Q: What does DFT (r2SCAN) give for Sc2Fe3Al (space group R-3m, no. 166)?
A: The total magnetic moment per atom is 0.00 μ_B/atom.

Q: What does r2SCAN+rVV10 give for Zn15Ge (space group P-6m2, no. 187)?
A: The total magnetic moment per atom is 0.00 μ_B/atom.

Q: What does r2SCAN+rVV10 give for CsSn7Se8S6 (space group R-3, no. 148)?
A: The total magnetic moment per atom is 0.00 μ_B/atom.

Task: estimate the r2SCAN+rVV10 result for garnet-type Ca3Zn3Te2O12.
Answer: total magnetic moment per atom 0.00 μ_B/atom

Task: estimate the DFT (r2SCAN) result for KZr8Ga2Si4As2 (space group Cmmm, no. 65).
Answer: total magnetic moment per atom 0.00 μ_B/atom

Task: estimate the DFT (r2SCAN) result for Pt4Zn3Ge4 (space group R-3m, no. 166).
Answer: total magnetic moment per atom 0.00 μ_B/atom

Q: What does r2SCAN+rVV10 give for LiY2FeO6 (space group P21/c, no. 14)?
A: The total magnetic moment per atom is 0.00 μ_B/atom.

Task: estimate the DFT-PBEsol result for Hf6N2Po (space group C2221).
Answer: total magnetic moment per atom 0.00 μ_B/atom

Task: estimate the r2SCAN+rVV10 result for Cs3BiS4 (space group Pnma, no. 62).
Answer: total magnetic moment per atom 0.00 μ_B/atom

Task: estimate the r2SCANh result for Ca10In2O13 (space group P-1, no. 2).
Answer: total magnetic moment per atom 0.00 μ_B/atom

Q: What does DFT (r2SCAN) give for KC6Sb3 (space group P-3m1, no. 164)?
A: The total magnetic moment per atom is 0.00 μ_B/atom.

Q: What does DFT (r2SCAN) give for Ba3Bi4O12 (space group Im-3m, no. 229)?
A: The total magnetic moment per atom is 0.00 μ_B/atom.

Task: estimate the DFT-PBEsol result for Mg2Zr7C3N6 (space group P-31m).
Answer: total magnetic moment per atom 0.00 μ_B/atom

Task: estimate the r2SCAN+rVV10 result for Li4TiO4 (space group Cmcm, no. 63).
Answer: total magnetic moment per atom 0.00 μ_B/atom

Q: What does vdW-DF-cx give for LiNdSi (space group P4/nmm, no. 129) (remark: 4f moments left out)?
A: The total magnetic moment per atom is 0.00 μ_B/atom.

Task: estimate the DFT (r2SCAN) result for Zn3BN3 (space group R3c, no. 161).
Answer: total magnetic moment per atom 0.00 μ_B/atom

Q: What does r2SCAN+U give for Ca3FeScSi3O12 (space group Ia-3, no. 206)?
A: The total magnetic moment per atom is 0.00 μ_B/atom.

Task: estimate the r2SCAN+rVV10 result for Ti20S21 (space group Imm2, no. 44).
Answer: total magnetic moment per atom 0.00 μ_B/atom

Task: estimate the DFT (r2SCAN) result for ordered Ti2Si3Se0.5S0.5 (space group Amm2, no. 38).
Answer: total magnetic moment per atom 0.00 μ_B/atom

Q: What does optB86b-vdW give for Cs2LiMgAsSe (space group C2/m)?
A: The total magnetic moment per atom is 0.00 μ_B/atom.

Q: What does DFT (r2SCAN) give for InSi54As18 (space group P-3m1, no. 164)?
A: The total magnetic moment per atom is 0.00 μ_B/atom.

Task: estimate the DFT (r2SCAN) result for CsSc6Te8 (space group Pmma, no. 51).
Answer: total magnetic moment per atom 0.00 μ_B/atom

Q: What does DFT-PBEsol give for Mg6B14O26(SO4) (space group R3, no. 146)?
A: The total magnetic moment per atom is 0.00 μ_B/atom.

Task: estimate the r2SCAN+rVV10 result for AgCuGaAlS4 (space group P2221, no. 17).
Answer: total magnetic moment per atom 0.00 μ_B/atom

Q: What does DFT (LDA) give for Cs6Sc8O15 (space group C2/m, no. 12)?
A: The total magnetic moment per atom is 0.00 μ_B/atom.

Q: What does DFT (r2SCAN) give for Sr2AlAsO6 (space group Fm-3m)?
A: The total magnetic moment per atom is 0.00 μ_B/atom.

Q: What does DFT (r2SCAN) give for AuScW2N4 (space group P63/mmc, no. 194)?
A: The total magnetic moment per atom is 0.00 μ_B/atom.

Q: What does r2SCAN+rVV10 give for CsHS4 (space group P1, no. 1)?
A: The total magnetic moment per atom is 0.00 μ_B/atom.

Task: estimate the DFT (r2SCAN) result for Y6Pt7Cu (space group R-3).
Answer: total magnetic moment per atom 0.00 μ_B/atom

Task: estimate the DFT (r2SCAN) result for Nd2ReO5 (space group I4/m, no. 87) (remark: 4f moments left out).
Answer: total magnetic moment per atom 0.00 μ_B/atom

Q: What does DFT (r2SCAN) give for CaLa4Te4 (space group I4/m)?
A: The total magnetic moment per atom is 0.00 μ_B/atom.

Task: estimate the DFT (r2SCAN) result for Pd8H7 (space group Fm-3m, no. 225).
Answer: total magnetic moment per atom 0.00 μ_B/atom